Calculated properties

According to r²SCAN, K<sub>2</sub>AuPCl<sub>6</sub> in Fm-3m, no. 225 has a DOS within ~0.2 eV of E<sub>F</sub> of 0.068 states/eV per atom. At the vdW-DF-C09 level, Bi<sub>2</sub>Pd in I4/mmm, no. 139 shows a DOS within ~0.2 eV of E<sub>F</sub> of 0.423 states/eV per atom and a Fermi velocity averaged over the Fermi surface of 8.744 10⁵ m/s. According to r²SCAN, TiTa2W2C5 in Imm2 has a DOS within ~0.2 eV of E<sub>F</sub> of 0.395 states/eV per atom. According to rev-vdW-DF2, TiNb<sub>2</sub>N<sub>3</sub> in I4/mmm, no. 139 has a DOS within ~0.2 eV of E<sub>F</sub> of 0.490 states/eV per atom. At the DFT-LDA level, TiMoCo<sub>4</sub> in F-43m, no. 216 shows a DOS within ~0.2 eV of E<sub>F</sub> of 1.750 states/eV per atom and a maximum local spin moment of 0.000 Bohr magnetons. According to GGA-PBE, B2 TiCo in Pm-3m, no. 221 (remark: doubtful) has a DOS within ~0.2 eV of E<sub>F</sub> of 1.433 states/eV per atom and a Fermi velocity averaged over the Fermi surface of 3.091 10⁵ m/s. At the revPBE level, MoRuN2 in P3m1 (at 20 GPa) shows a DOS within ~0.2 eV of E<sub>F</sub> of 0.672 states/eV per atom. According to r²SCAN, FePtNi<sub>6</sub> in P4/mmm, no. 123 (under +3.38% shear between [100] and [001]) has a DOS within ~0.2 eV of E<sub>F</sub> of 0.960 states/eV per atom, a spin polarization near E<sub>F</sub> of -66.90 % and a maximum local spin moment of 3.096 Bohr magnetons. At the GGA-PBEsol level, LuScMn<sub>2</sub>O<sub>6</sub> in P-3m1, no. 164 shows a DOS within ~0.2 eV of E<sub>F</sub> of 0.133 states/eV per atom, a spin polarization near E<sub>F</sub> of -22.75 % and a maximum local spin moment of 3.497 Bohr magnetons. According to r²SCAN, TaWS4 in P-6m2 (+2% biaxial strain in the (0001) plane) has a DOS within ~0.2 eV of E<sub>F</sub> of 0.397 states/eV per atom. According to PW91, Cd3Zn in Pm-3m has a DOS within ~0.2 eV of E<sub>F</sub> of 0.357 states/eV per atom. At the r²SCAN level, Ca1 Cl1 Mo1 Se2 in I-4m2, No. 119 shows a DOS within ~0.2 eV of E<sub>F</sub> of 0.543 states/eV per atom.